| crystal | symmetry | measured | functional | heat of formation [eV/atom] |
|---|---|---|---|---|
| Ba3InS4Cl | I4/mcm | - | optB88-vdW | -1.99 |
| cobalt monophosphide | Pnma | formation enthalpy -125.6 kJ/mol, or -0.6509 eV/atom (298 K, relative to white phosphorus) | PBEsol | -0.72 |
| Ba3Tb2P4S16 | Pbcn | - | revPBE+D3 | -1.27 |
| AgCd2GaS4 | Pmn21 | - | BLYP | -0.63 |
| Tl-2212 (TBCCO-2212) | - | - | rVV10 | -1.70 |
| monoclinic digallium trisulfide | Cc | formation enthalpy -122.8 kcal/mol (298 K) | BLYP | -0.68 |
| B1 calcium monotelluride | - | formation enthalpy -63 kcal/mol | r2SCAN+rVV10, corrected for spin-orbit coupling | -1.92 |
| paratellurite (tellurium(IV) oxide) | - | formation enthalpy -77.1 kcal/mol (298 K) | optB88-vdW | -1.15 |